DFT results

According to Boltzmann equation in PET-MAD, on a structure that the potential relaxed and DFT didn't, InPdTiLi [F$\bar{4}$3m] (temperature: 300) has an off-diagonal fraction κ$_{OD}$/κ$_{L}$ at 300 K (phonon Boltzmann transport, MLFF) of 4.36 %, a Γ$_{4ph}$/Γ$_{total}$ of heat-carrying modes (300 K, BTE, ML potential) of 10.2 %, a phonon MFP at 50% of cumulative κ$_{L}$ at 300 K from the Boltzmann transport equation with an MLIP of 29.4 nm, a lattice thermal conductivity κ$_{a}$ at 300 K (Boltzmann transport, ML potential) of 4.94 W/(m K), a lattice thermal conductivity κ$_{b}$ at 300 K from BTE calculations with an ML potential of 4.94 W/(m K) and a κ$_{L}$ along c at 300 K (MLIP-BTE) of 4.94 W/(m K).

At the Boltzmann equation in PET-MAD, on a structure that the potential relaxed and DFT didn't level, magnesium sulfide (MgS) [F$\bar{4}$3m] (temperature: 300, grain: 20) shows an off-diagonal fraction κ$_{OD}$/κ$_{L}$ at 300 K (phonon Boltzmann transport, MLFF) of 0.76 %, a Γ$_{4ph}$/Γ$_{total}$ of heat-carrying modes (300 K, BTE, ML potential) of 11.5 %, a phonon MFP at 50% of cumulative κ$_{L}$ at 300 K from the Boltzmann transport equation with an MLIP of 70.0 nm, a lattice thermal conductivity κ$_{a}$ at 300 K (Boltzmann transport, ML potential) of 47.43 W/(m K), a lattice thermal conductivity κ$_{b}$ at 300 K from BTE calculations with an ML potential of 47.43 W/(m K) and a κ$_{L}$ along c at 300 K (MLIP-BTE) of 47.43 W/(m K).

At the Boltzmann equation in PET-MAD, on a structure that the potential relaxed and DFT didn't level, Cs2NaAlBi2 [Ibam] (temperature: 300) shows an off-diagonal fraction κ$_{OD}$/κ$_{L}$ at 300 K (phonon Boltzmann transport, MLFF) of 5.80 %, a Γ$_{4ph}$/Γ$_{total}$ of heat-carrying modes (300 K, BTE, ML potential) of 14.9 %, a phonon MFP at 50% of cumulative κ$_{L}$ at 300 K from the Boltzmann transport equation with an MLIP of 14.5 nm, a lattice thermal conductivity κ$_{a}$ at 300 K (Boltzmann transport, ML potential) of 0.78 W/(m K), a lattice thermal conductivity κ$_{b}$ at 300 K from BTE calculations with an ML potential of 0.42 W/(m K) and a κ$_{L}$ along c at 300 K (MLIP-BTE) of 1.50 W/(m K).

According to Boltzmann equation in PET-MAD, on a structure that the potential relaxed and DFT didn't, ScLaSiPO$_{3}$N$_{3}$ [C2] (temperature: 300) has an off-diagonal fraction κ$_{OD}$/κ$_{L}$ at 300 K (phonon Boltzmann transport, MLFF) of 6.10 %, a Γ$_{4ph}$/Γ$_{total}$ of heat-carrying modes (300 K, BTE, ML potential) of 4.3 %, a phonon MFP at 50% of cumulative κ$_{L}$ at 300 K from the Boltzmann transport equation with an MLIP of 60.6 nm, a lattice thermal conductivity κ$_{a}$ at 300 K (Boltzmann transport, ML potential) of 6.14 W/(m K), a lattice thermal conductivity κ$_{b}$ at 300 K from BTE calculations with an ML potential of 4.74 W/(m K) and a κ$_{L}$ along c at 300 K (MLIP-BTE) of 8.08 W/(m K).

According to Boltzmann equation in PET-MAD, on a structure that the potential relaxed and DFT didn't, Sc2Al4WO12 [R-3] (temperature: 300) has an off-diagonal fraction κ$_{OD}$/κ$_{L}$ at 300 K (phonon Boltzmann transport, MLFF) of 11.57 %, a Γ$_{4ph}$/Γ$_{total}$ of heat-carrying modes (300 K, BTE, ML potential) of 2.5 %, a phonon MFP at 50% of cumulative κ$_{L}$ at 300 K from the Boltzmann transport equation with an MLIP of 24.8 nm, a lattice thermal conductivity κ$_{a}$ at 300 K (Boltzmann transport, ML potential) of 7.07 W/(m K), a lattice thermal conductivity κ$_{b}$ at 300 K from BTE calculations with an ML potential of 7.07 W/(m K) and a κ$_{L}$ along c at 300 K (MLIP-BTE) of 5.84 W/(m K).

According to Boltzmann equation in PET-MAD, on a structure that the potential relaxed and DFT didn't, zinc germanium nitride (ZnGeN$_{2}$) [Pmc2$_{1}$] (temperature: 300, grain: 20) has an off-diagonal fraction κ$_{OD}$/κ$_{L}$ at 300 K (phonon Boltzmann transport, MLFF) of 0.16 %, a Γ$_{4ph}$/Γ$_{total}$ of heat-carrying modes (300 K, BTE, ML potential) of 3.9 %, a phonon MFP at 50% of cumulative κ$_{L}$ at 300 K from the Boltzmann transport equation with an MLIP of 442.1 nm, a lattice thermal conductivity κ$_{a}$ at 300 K (Boltzmann transport, ML potential) of 83.11 W/(m K), a lattice thermal conductivity κ$_{b}$ at 300 K from BTE calculations with an ML potential of 67.00 W/(m K) and a κ$_{L}$ along c at 300 K (MLIP-BTE) of 76.02 W/(m K).

According to Boltzmann equation in PET-MAD, on a structure that the potential relaxed and DFT didn't, Ag2ZnGa2Te5 [C2] (temperature: 300) has an off-diagonal fraction κ$_{OD}$/κ$_{L}$ at 300 K (phonon Boltzmann transport, MLFF) of 3.50 %, a Γ$_{4ph}$/Γ$_{total}$ of heat-carrying modes (300 K, BTE, ML potential) of 18.5 %, a phonon MFP at 50% of cumulative κ$_{L}$ at 300 K from the Boltzmann transport equation with an MLIP of 100.7 nm, a lattice thermal conductivity κ$_{a}$ at 300 K (Boltzmann transport, ML potential) of 2.36 W/(m K), a lattice thermal conductivity κ$_{b}$ at 300 K from BTE calculations with an ML potential of 2.13 W/(m K) and a κ$_{L}$ along c at 300 K (MLIP-BTE) of 2.62 W/(m K).

According to Boltzmann equation in PET-MAD, on a structure that the potential relaxed and DFT didn't, La$_{2}$GeBr$_{2}$ [R$\bar{3}$m] (temperature: 300) has an off-diagonal fraction κ$_{OD}$/κ$_{L}$ at 300 K (phonon Boltzmann transport, MLFF) of 2.00 %, a Γ$_{4ph}$/Γ$_{total}$ of heat-carrying modes (300 K, BTE, ML potential) of 8.0 %, a phonon MFP at 50% of cumulative κ$_{L}$ at 300 K from the Boltzmann transport equation with an MLIP of 23.9 nm, a lattice thermal conductivity κ$_{a}$ at 300 K (Boltzmann transport, ML potential) of 3.72 W/(m K), a lattice thermal conductivity κ$_{b}$ at 300 K from BTE calculations with an ML potential of 3.72 W/(m K) and a κ$_{L}$ along c at 300 K (MLIP-BTE) of 0.27 W/(m K).

At the Boltzmann equation in PET-MAD, on a structure that the potential relaxed and DFT didn't level, Mg$_{7}$Ge$_{2}$Bi$_{2}$ [Fd$\bar{3}$m] (temperature: 300) shows an off-diagonal fraction κ$_{OD}$/κ$_{L}$ at 300 K (phonon Boltzmann transport, MLFF) of 25.33 %, a Γ$_{4ph}$/Γ$_{total}$ of heat-carrying modes (300 K, BTE, ML potential) of 6.9 %, a phonon MFP at 50% of cumulative κ$_{L}$ at 300 K from the Boltzmann transport equation with an MLIP of 8.5 nm, a lattice thermal conductivity κ$_{a}$ at 300 K (Boltzmann transport, ML potential) of 1.10 W/(m K), a lattice thermal conductivity κ$_{b}$ at 300 K from BTE calculations with an ML potential of 1.10 W/(m K) and a κ$_{L}$ along c at 300 K (MLIP-BTE) of 1.10 W/(m K).

According to Boltzmann equation in PET-MAD, on a structure that the potential relaxed and DFT didn't, CuTaO3 [C2/m] (temperature: 300) has an off-diagonal fraction κ$_{OD}$/κ$_{L}$ at 300 K (phonon Boltzmann transport, MLFF) of 11.00 %, a Γ$_{4ph}$/Γ$_{total}$ of heat-carrying modes (300 K, BTE, ML potential) of 11.0 %, a phonon MFP at 50% of cumulative κ$_{L}$ at 300 K from the Boltzmann transport equation with an MLIP of 23.9 nm, a lattice thermal conductivity κ$_{a}$ at 300 K (Boltzmann transport, ML potential) of 2.53 W/(m K), a lattice thermal conductivity κ$_{b}$ at 300 K from BTE calculations with an ML potential of 2.32 W/(m K) and a κ$_{L}$ along c at 300 K (MLIP-BTE) of 3.06 W/(m K).

At the Boltzmann equation in PET-MAD, on a structure that the potential relaxed and DFT didn't level, TiScSbO$_{6}$ [P4$_{2}$nm] (temperature: 300, grain: 20) shows an off-diagonal fraction κ$_{OD}$/κ$_{L}$ at 300 K (phonon Boltzmann transport, MLFF) of 5.64 %, a Γ$_{4ph}$/Γ$_{total}$ of heat-carrying modes (300 K, BTE, ML potential) of 3.6 %, a phonon MFP at 50% of cumulative κ$_{L}$ at 300 K from the Boltzmann transport equation with an MLIP of 36.4 nm, a lattice thermal conductivity κ$_{a}$ at 300 K (Boltzmann transport, ML potential) of 12.59 W/(m K), a lattice thermal conductivity κ$_{b}$ at 300 K from BTE calculations with an ML potential of 12.59 W/(m K) and a κ$_{L}$ along c at 300 K (MLIP-BTE) of 11.62 W/(m K).

At the Boltzmann equation in PET-OMat, on a structure that the potential relaxed and DFT didn't level, CeThO4 [P4/mmm] (temperature: 300) shows an off-diagonal fraction κ$_{OD}$/κ$_{L}$ at 300 K (phonon Boltzmann transport, MLFF) of 6.01 %, a Γ$_{4ph}$/Γ$_{total}$ of heat-carrying modes (300 K, BTE, ML potential) of 6.4 %, a phonon MFP at 50% of cumulative κ$_{L}$ at 300 K from the Boltzmann transport equation with an MLIP of 8.2 nm, a lattice thermal conductivity κ$_{a}$ at 300 K (Boltzmann transport, ML potential) of 8.62 W/(m K), a lattice thermal conductivity κ$_{b}$ at 300 K from BTE calculations with an ML potential of 8.62 W/(m K) and a κ$_{L}$ along c at 300 K (MLIP-BTE) of 7.22 W/(m K).